According to r2SCAN+rVV10, a C atom (in C9H24HfN3; bonded to 3 H and C; one of 3 alike) of the adsorbed product of the step O-H* + Hf(NEtMe)4 → O-Hf(NEtMe)3* + HNEtMe on hydroxylated monoclinic (-111) ZrO2 with surface densities of 2.3 × 10¹⁴ cm⁻² terminal OH, 2.3 × 10¹⁴ cm⁻² bridging OH and 2.3 × 10¹⁴ cm⁻² H2O (adsorbate coverage of 0.75 per nm²) (remark: the product may have lower forms) has a C–H bond length of 1.09 Å, a C-C bond distance of 1.53 Å and a height above the topmost non-hydrogen atom of the adsorbate-free surface of 2.9 Å.

According to harmonic transition-state theory on RPBE//rev-vdW-DF2, the elementary step Ti(CH3)Cl3* + SiI3* → Ti(CH3)Cl2* + SiClI3* on Si/Ti-terminated Ti5Si3(0001) (remark: the program warned about an electronic state; only an estimate, as no saddle converged) has a log10 of the forward rate constant in site⁻¹ s⁻¹ at 200 °C and unit coverages of -8.2, a log10 of the forward rate constant in site⁻¹ s⁻¹ at 300 °C and unit coverages of -4.5 and a log10 of the forward rate constant in site⁻¹ s⁻¹ at 400 °C and unit coverages of -2.0.

According to r2SCAN+rVV10, a single Sb adatom at a close-packed step on vicinal Ta(110) (remark: this method missed its lab check on barriers; the program warned about an electronic state; the slab's magnetism may be an artefact) has a terrace hopping barrier, upper terrace of 0.385 eV, a step-descent barrier by hopping, from the upper step edge of 1.030 eV, a Schwoebel barrier for hopping over the step edge (descent saddle less terrace saddle) of 0.644 eV, an exchange barrier for interlayer transport down the step, measured from the upper-edge site of 0.854 eV and an Ehrlich–Schwoebel barrier for exchange (step-descent saddle energy minus terrace saddle energy) of 0.468 eV.

According to harmonic transition-state theory on rev-vdW-DF2, the reaction Al(N(CH3)2)2(Me-amd)* → Al(N(CH3)2)2* + Me-amd* on Al-terminated NiAl(100) (Me-amd: N,N'-dimethylacetamidinate) (remark: this method missed its lab check on barriers; the barrier may be far too high, as the path may not begin at the reactant's lowest pose) has a log10 of the forward rate coefficient in s⁻¹ at 200 °C of 6.1, a log10 of the forward rate coefficient in s⁻¹ at 300 °C of 7.4, a log10 of the forward rate coefficient in s⁻¹ at 400 °C of 8.2, a log10 of the reverse reaction rate per site in s⁻¹ at unit coverages and 300 °C of 5.0 and a log₁₀ of the surface reaction probability per collision from the gas phase at 300 °C of 0.0.

At the PBEsol ΔSCF on r2SCAN+rVV10 geometries level, an O atom (in ClMoO2; bonded to Mo, and to Ta of the surface; one of 2 alike) of the adsorbed product of the step MoO2Cl2 → MoO2Cl* + Cl* on uncovered, distorted (100) face of TaN in its cubic phase (adsorbate coverage of 0.65 per nm²) (remark: its lab check passed, but had no case like this; the thin slab distorts; the surface is metastable, as it has a lower form; the program warned about the relaxation's electronic state; the slab is probably too thin, so it may be 0.4 eV off; the product may have lower forms) shows a BE(O 1s) relative to the Fermi edge with single-line experimental calibration of 530.23 eV.

At the DFT-r2SCAN level, polar orthorhombic (Pca21) ZrO2 with Er on 6.25% of the cation sites and compensating vacancies on 1.56% of the O sites ((111) film at +2% biaxial strain, one quasi-random Zr30Er2O63 cell, lowest unconstrained path found for polarization reversal in 32 formula units) (remark: not checked against measurements) shows an energy barrier for polarization reversal of 9.7 meV per formula unit.

According to DFT-r2SCAN, CaAg2 in Imma (remark: not checked against measurements) has a (ħω_p,a)² of 34.6 eV², a squared Drude plasma frequency (ħω_p)² along b of 22.8 eV² and a c-axis Drude plasma energy squared of 26.0 eV².

According to DFT-PBEsol, the band of the bend of OH bonded to Hf (one mode per cell) at the reacting site before the step O-H* + AlEt3 → O-AlEt2* + C2H6 on hydroxylated monoclinic HfO2(-111) with terminal and bridging OH densities of 2.3 and 2.3 nm⁻² respectively (1.3 nm² per periodic cell) (remark: such values missed their lab check in r2SCAN+rVV10) has a harmonic frequency of 686 1/cm.

At the r2SCAN+rVV10//rev-vdW-DF2 level, the decomposition of surface-bound CH3CH2OH to surface-bound CH2CH2OH and H on Ir(111) with 2.9 coadsorbed CH2CHCH2 per nm² (slab cell with a surface area of 1.03 nm²) (remark: the same calculation in rev-vdW-DF2 missed its lab check on clean surfaces' barriers; it binds differently on the clean surface) shows an E_TS(covered) − E_TS(clean), both relative to the gas phase of 0.53 eV.

At the rev-vdW-DF2 level, dissociation of adsorbed Al(N(CH3)2)Br into adsorbed Al(N(CH3)2) and an adsorbed Br atom on Al-terminated D023-ZrAl3(110) shows a r(Al···Br) of the scissile bond in the transition structure of 3.46 Å, an abs(ν_imag) at the TS, rigid slab of 47 1/cm, a q_Bader(ads) at the TS of -1.21 e and a ZPE(TS) − ZPE(reactant state) of -0.02 eV.

According to DFT-r2SCAN, Co_i in amorphous ZrSiO4 (charge +2 e, most stable site in each amorphous cell, cell-averaged) (remark: a learned potential made the glass) has an electrons lost by Co according to Bader charge analysis of 1.35 e and a total spin moment of the cell of 3 μB.

According to r2SCAN+rVV10, a shorted capacitor of polar (Pca21) ZrO2 (001) between W(110) electrodes (8 cation planes thick, bcc W strained to fit the film, abrupt single-domain model, polarization counted from cubic fluorite, polarized from bottom to top, with one O moved from the film's outermost layer into the electrode at the bottom interface, one per 80 Å², neutral cell) (remark: this method missed its lab check) has an E(O moved into electrode) − E(O on its original site) of 2.75 eV.

At the r2SCAN ΔSCF on r2SCAN+rVV10 geometries level, a C atom (in C2H3O2, which has no bond to the surface; bonded to 2 O and C) of reacted acetic acid (split into C2H3O2 (with no bond to the surface) and H (on N)) on GaN(0001), with NH2 on three in four of the top Ga atoms and NH3 on the rest (coverage 0.95 per nm²) (remark: not checked against measurements; the slab has an unscreened polarization field; other products may be lower) shows a C 1s core-level shift (CLS) from the line of C with bonds to 2 O and to C in gas-phase AcOH of -3.46 eV, an initial-state C 1s binding energy shift with respect to C bound to 2 O and another C in gaseous AcOH of -1.80 eV and a ΔBE_final-state(C 1s) vs. C bonded to 2 O and C in AcOH(g) of -1.66 eV.

At the HSE06+D3(BJ) level, an O vacancy with added H near the interface of amorphous HfO2 on monolayer MoS2 (within non-crystalline HfO2, 1.1 Å from interface no. 1) (remark: one site in one model; its depth differs with its charge) shows a net spin polarization N↑ − N↓ in charge state -2 of 1 μB, a minimum bond length at the H atom (H–Mo bond), charge state -2 of 1.881 Å, an atomic charge of H in the intrinsic atomic orbital basis, charge state -2 of -0.17 e and a largest atomic Hirshfeld spin population, on Mo, charge state -2 of 0.73 μB.

According to RPBE on r2SCAN geometries, Sn_N in V2N in P-31m (most stable of the symmetry-inequivalent sites) (remark: not checked against measurements) has an E_sol(Sn) vs. bulk Sn and N2 of 8.40 eV.

At the rev-vdW-DF2 level, an ordered monolayer of C6H6O (R-OH → RO* + ½ H2, R = phenyl) on pristine (111) facet of Ag (coverage 3.97 molecules nm⁻², 2 per surface cell) (remark: this kind of calculation missed its lab check; such tilts were far too large) shows an average cant angle of the tails, measured from the surface normal of 29 degrees.

According to DFT-HSE06, the (Al_Si–Va_O) defect complex in hafnon (HfSiO4) (lowest formation energy configuration for each q) (remark: the pair may not be bound; not checked against measurements) has a V_rel (q = -1, E_F = VBM) of 0.9 Å^3, a V_rel (q = -1, E_F = CBM) of -3.1 Å^3, a dE_f/dε_∥ ((001) biaxial strain, tension positive, charge state -1, E_F = E_VBM) of 23 meV/%, a strain sensitivity of the defect formation energy under [100] uniaxial tensile stress, signed minimum over orientations (q = -1, Fermi level at VBM) of -2 meV/% and a strain coefficient of the formation energy (tension positive) for uniaxial loading along [100] with free lateral relaxation, most positive over orientations, charge -1, Fermi level at E_V of 24 meV/%.

According to r2SCAN+rVV10, the band of the antisymmetric C-H stretch of CH3 bonded to Si (the lower in wavenumber of 2 such; 5 modes per cell) at the reacting site after the step SiMe3(NMe2) → SiMe3* + NMe2* on bare h-La2O3(0001) (1.2 nm² per periodic cell) (remark: such values missed their lab check in r2SCAN+rVV10; the product may have lower forms) has a mean harmonic wavenumber weighted by IR intensity of 3069 1/cm, an anharmonic frequency (Morse estimate) of 2941 1/cm and a harmonic band position after H → D exchange of 2269 1/cm.

At the DFT-r2SCAN level, an O atom (bonded to 1 Ga and 2 Zn; 1.61 Å from the defect) at interstitial H (charge +1; as a hydroxyl; nearest metals Ga at 2.4 Å, Zn at 2.4 Å, Zn at 2.5 Å, Ga at 2.6 Å and Zn at 2.7 Å) in a-GaZnO (Ga:Zn = 1:5) (remark: not checked against measurements; a learned potential made the glass; without the cell's charged background, about 0.2 eV higher per unit of positive charge; with the core hole its sign may differ) shows an O 1s BE shift (initial state only) vs. mean O BE of the defect-free film of 0.03 eV and a ΔE_B(O 1s, initial state) with respect to the same site in the defect-free cell of 0.13 eV.

According to rev-vdW-DF2, atomic I adsorbed on Si-terminated MnP-type RhSi(011) (axes b < a < c) precovered with 10.1 F per nm² (1.58 nm² cell) (remark: the surface itself rearranges; an adsorbed state may be short-lived; the layer has a lower arrangement that the search missed; may include a further rebuilding of the surface) has a net Bader charge of the adsorbate of 0.05 e, a ΔWF on adsorption of -0.20 eV and a highest harmonic vibrational frequency of the adsorbate of 133 1/cm.

At the DFT-r2SCAN level, Si-site N at the 30° C-core Shockley partial in SiC in F-43m (Burgers vector 1/6⟨112⟩, line along ⟨110⟩, glide plane (111), core structure: glide set, with its core atoms paired along the line, one defect per 12.3 Å of line) shows a d_min(N–X) in bulk, X = any neighboring atom, charge state +1 of 1.68 Å and a Löwdin atomic charge on N in the bulk (q = +1) of 0.04 e.

According to DD-PBE0 on HSE06 geometries, the (As_Ga–B_Ga) defect complex in zinc-blende GaAs (charge +1, spin 1/2, about Cs symmetry, nucleus: As with 3 Ga at 2.46 to 2.47 Å and 1 As at 2.57 Å, 4.5 Å from the atom with the most spin) (remark: the isotropic part lacks core polarization) has a ⁷⁵As isotropic hyperfine coupling constant a_iso of 195 MHz and a ⁷⁵As dipolar hyperfine coupling A_dip (A∥ = A_iso + 2A_dip) of 65.2 MHz.

At the ωB97X-D3(BJ) level, the transition state of the gas-phase ligand exchange Cu(acac)2 + SiH2I2 → Cu(acac)I + SiH2IOC(CH3)(CHC(CH3)(O)) (doublet path; acac: acetylacetonate) shows an unsigned imaginary frequency ν_i of 81 1/cm, a Hirshfeld fragment charge (first reactant) of 0.14 e and a fragment spin population of reactant 1 of 1.00.

At the B3LYP-D4/C-PCM level, the W-O bond-breaking step in wet etching of WO3 (modeled by the WO2(OH)-OWO2OH cluster) by liquid water (hydrolytic cleavage in neat water with 6 additional explicit waters) (remark: this method missed its lab check; the metal has fewer neighbors than in many solids, so may react far more easily than its film; the metal may hold too few waters; ωB97M-V's barriers on metals are below measured ones; forms with a further bridge, which can be much lower, were left out) shows a Gibbs energy change at 25 °C on going from the structure at the foot of the ωB97M-V barrier to the one at its top of 48.2 kJ mol⁻¹.